DFT results

rearranged form of amorphous Si3N4 with F and NH, recoil ejection of Si from the surface, kick along the outward normal to the Si atom, which has 4 Si-N bonds to the surface and lies 1.73 Å below the highest atom, 1.16 nm² cell at 0 K, one trajectory after a recoil of 18.44 eV
functional: r2SCAN molecular dynamics
remark: a learned potential made the glass
force pulling the Si back (at 4.94 fs): 11.61 eV/Å
force pulling the Si back (at 10.74 fs): 2.80 eV/Å
force pulling the Si back (at 17.17 fs): 2.97 eV/Å
force pulling the Si back (at 22.92 fs): 3.18 eV/Å
force pulling the Si back (at 30.52 fs): 4.57 eV/Å
force pulling the Si back (at 39.32 fs): 3.68 eV/Å